| crystal | symmetry | case | method | excitation energy of the lowest bright exciton (using the HSE06 band gap) [eV] |
|---|---|---|---|---|
| vacancy-ordered double perovskite cesium titanium iodide | - | gap: HSE06 | the Bethe-Salpeter equation (on r²SCAN's bands, from HSE06's gap) | 1.45 |
| Ba2MgCl6 | P21/c, monoclinic | gap: HSE06 | the Bethe-Salpeter equation (on r²SCAN's bands, from HSE06's gap) | 5.89 |
| aluminum orthoborate | C2/c, monoclinic | gap: HSE06 | the Bethe-Salpeter equation (on r²SCAN's bands, from HSE06's gap) | 8.17 |
| Ba2SiO3(CO3) | P21, monoclinic | gap: HSE06 | the Bethe-Salpeter equation (on r²SCAN's bands, from HSE06's gap) | 5.88 |
| Sr3BiO3I3 | P21/m, monoclinic | gap: HSE06 | the Bethe-Salpeter equation (on r²SCAN's bands, from HSE06's gap) | 4.09 |
| Ra3BiO3Br3 | Pnma | gap: HSE06 | the Bethe-Salpeter equation (on r²SCAN's bands, from HSE06's gap) | 3.91 |
| LiBPO4F | Cc, monoclinic | gap: HSE06 | the Bethe-Salpeter equation (on r²SCAN's bands, from HSE06's gap) | 7.51 |
| Sr2As2O3Se2 | C2/c | gap: HSE06 | the Bethe-Salpeter equation (on r²SCAN's bands, from HSE06's gap) | 2.77 |
| K3BP2 | P42/mnm | gap: HSE06 | the Bethe-Salpeter equation (on r²SCAN's bands, from HSE06's gap) | 2.25 |
| Lu2MgTiO6 | P21/c | gap: HSE06 | the Bethe-Salpeter equation (on r²SCAN's bands, from HSE06's gap) | 4.09 |
| K2CaZrSe4 | C2/m, monoclinic | gap: HSE06 | the Bethe-Salpeter equation (on r²SCAN's bands, from HSE06's gap) | 1.32 |
| K4CdZnS4 | I222, orthorhombic | gap: HSE06 | the Bethe-Salpeter equation (on r²SCAN's bands, from HSE06's gap) | 3.16 |
| lithium metaphosphate | I-42d, tetragonal | gap: HSE06 | the Bethe-Salpeter equation (on r²SCAN's bands, from HSE06's gap) | 6.58 |
| NaBeAsO4 | I-4, tetragonal | gap: HSE06 | the Bethe-Salpeter equation (on r²SCAN's bands, from HSE06's gap) | 5.68 |
| LiPbOBr | Pnma, orthorhombic | gap: HSE06 | the Bethe-Salpeter equation (on r²SCAN's bands, from HSE06's gap) | 2.93 |
| Pt2SeBr2 | I-4m2 | gap: HSE06 | the Bethe-Salpeter equation (on r²SCAN's bands, from HSE06's gap) | 1.94 |
| K2CSe3 | C2/c, monoclinic | gap: HSE06 | the Bethe-Salpeter equation (on r²SCAN's bands, from HSE06's gap) | 1.54 |
| Cs2PbF6 | P63mc | gap: HSE06 | the Bethe-Salpeter equation (on r²SCAN's bands, from HSE06's gap) | 3.47 |
| (H3O)AlF4 | C2/m, monoclinic | gap: HSE06 | the Bethe-Salpeter equation (on r²SCAN's bands, from HSE06's gap) | 8.12 |
| KLaS2 | R-3m | gap: HSE06 | the Bethe-Salpeter equation (on r²SCAN's bands, from HSE06's gap) | 3.24 |
| TlInSi2Se6 | P1, triclinic | gap: HSE06 | the Bethe-Salpeter equation (on r²SCAN's bands, from HSE06's gap) | 2.95 |
| cristobalite-like boron phosphate | - | gap: HSE06 | the Bethe-Salpeter equation (on r²SCAN's bands, from HSE06's gap) | 9.04 |
| alpha-lithium nitride | - | gap: HSE06 | the Bethe-Salpeter equation (on r²SCAN's bands, from HSE06's gap) | 2.05 |
| Ba4Cd3O4S3 | P63mc, hexagonal | gap: HSE06 | the Bethe-Salpeter equation (on r²SCAN's bands, from HSE06's gap) | 2.89 |
| CdSb2O6 | P-31m, trigonal | gap: HSE06 | the Bethe-Salpeter equation (on r²SCAN's bands, from HSE06's gap) | 3.60 |
| Be3HCl5 | Cc, monoclinic | gap: HSE06 | the Bethe-Salpeter equation (on r²SCAN's bands, from HSE06's gap) | 6.47 |
| cesium hexafluorozirconate | P63mc, hexagonal | gap: HSE06 | the Bethe-Salpeter equation (on r²SCAN's bands, from HSE06's gap) | 5.97 |
| Cs4BiSbCl12 | R-3m, rhombohedral | gap: HSE06 | the Bethe-Salpeter equation (on r²SCAN's bands, from HSE06's gap) | 0.67 |
| cesium hexafluorosilicate | Fm-3m, cubic | gap: HSE06 | the Bethe-Salpeter equation (on r²SCAN's bands, from HSE06's gap) | 8.10 |
| Pb3(PF6)F5 | P1 | gap: HSE06 | the Bethe-Salpeter equation (on r²SCAN's bands, from HSE06's gap) | 5.11 |
| Ba3(O2)F4 | C2/m | gap: HSE06 | the Bethe-Salpeter equation (on r²SCAN's bands, from HSE06's gap) | 4.53 |